DFT results

Formula; Space group; System; Theory; Average displacement of first-nearest-neighbor atoms away from the defect site [Å]; Maximum change in position of a host atom [Å]
GeO4Ti; Cmmm, orthorhombic; neutral V_O (next to 1 Ge and 2 Ti), 24-atom supercell; GGA-PBE; -0.145; 0.702